Calculated properties

HSE06 predicts that Se on the O site (Se_O) in InGaZnO4 in P2/m, No. 10 (cation-ordered model, O sublattice site surrounded by 1 Ga + 3 In at 2.15 Å on average, spin moment 0 μB at charge +6 and 1 μB at charge +5, higher-energy local minimum at charge +6) (remark: it has rearranged away from the named sites; the same atoms are lower as another defect; a lower electronic state was found; one charge is never the lowest (negative U); an unsure charge correction; one vibration describes it poorly; from an extrapolated curve; such barriers missed their lab check, and real ones can be far lower) has a classical electron capture barrier at charge +6 from the configuration coordinate diagram of 0.02 eV, a ΔEb for e⁻ capture (Marcus), initial charge state +6 of 0.02 eV and a Marcus-theory energy barrier to hole capture, initial charge +5 of 0.21 eV.

r²SCAN+rVV10 gives BuNH2 adsorbed on bare W(110) (coverage 0.88 per nm², intact) a surface distortion energy of 0.12 eV, a distortion energy of the adsorbate, E_dist,ads of 0.07 eV, an adsorbate-slab interaction energy, excluding deformation energies of -1.97 eV and a non-local van der Waals contribution to the adsorption energy of -0.50 eV.

PBEsol on r²SCAN+rVV10 geometries gives anatase TiO2 with 1 Si for Ti in 8 formula units (stress-free, space group P-42m, the ideal anatase cell's axes a ≤ b) (remark: this method missed its lab check) a clamped-ion permittivity ε∞,a of 6.41, a b-axis optical permittivity of 6.41 and an optical-frequency dielectric constant for E ∥ c of 6.04.

ωB97X-D3(BJ) predicts that gaseous Ni(cyclo[C(CH2CH2)CHCHCHCH])(EtCp) has a permanent electric dipole moment (μ) of 2.03 D.

CCSD(T)//ωB97X-D3(BJ) predicts that dissociative ionization of gas-phase ZnBrI by electron impact to give ZnI⁺ + Br + 2e⁻ (remark: not checked against measurements) has a 0 K thermochemical limit for the reaction of 12.11 eV.

r²SCAN + dilute-defect thermodynamics with r²SCAN vibrations gives interstitial Al in AuAl in P21/m (Al-Al dumbbell on Al's site, oriented about ⟨010⟩, cell with β = 92°) (remark: not checked against measurements) a log₁₀ of the thermal-equilibrium defect concentration per lattice site at 400 °C at exact stoichiometry of -13.7, a log10 of the equilibrium defect concentration per lattice site at 400 °C with 0.2 at.% excess Al of -11.9 and a log10 of the equilibrium defect concentration per lattice site at 400 °C with 0.2 at.% excess Au of -16.1.

PBEsol ΔSCF on r²SCAN+rVV10 geometries predicts that a C atom (in C2H5O; bonded to 2 H, O and C) of reacted MeCHO (turned into C2H5O (with H from the slab, on Si)) on H-terminated Si0.5Ge0.5(100)-(2×1) (one H per dimer atom) (0.82 nm⁻² coverage) (remark: one random arrangement of the alloy; other products may be lower) has a C 1s core ionization energy (relative to the vacuum level of the surface with no adsorbate, calibrated using one experimental peak) of 290.80 eV.

r²SCAN on r²SCAN+rVV10 geometries predicts that an O atom (in a molecule with no bond to the surface; bonded to C; accepting 2 H bonds from O) of intact adsorbed MeCHO on OH-terminated α-cristobalite SiO2(101) bearing 4.9 single Si–OH groups per square nanometer (0.61 nm⁻² coverage) (remark: at best metastable, as a reacted form is lower) has a Bader charge on O in the ground state of -1.19 e.